Computed values

[transition-state theory on r2SCAN+rVV10 (no better than guessing on published processes)] bare W(110) as against amorphous SiO2 with 4.1 × 10¹⁴ OH/cm², initial uptake of tetrakis(ethylmethylamido)hafnium after the inhibitor bis(dimethylamino)dimethylsilane (100 Pa; a full layer wherever it stays), precursor partial pressure 10 Pa (remark: this method missed its lab check on sticking probabilities; first steps on ideal surfaces, not a film's selectivity; one patch of a glass that a learned potential made; the slab has a lower form; this approach missed its lab check on selectivity; uptake on SiO2 is rough; uptake on W(110) may be too high): base-10 logarithm of the uptake rate on W(110) relative to SiO2 at 150 °C = -6.2, base-10 logarithm of the uptake rate on W(110) relative to SiO2 at 250 °C = -4.9, base-10 logarithm of the uptake rate on W(110) relative to SiO2 at 350 °C = -4.0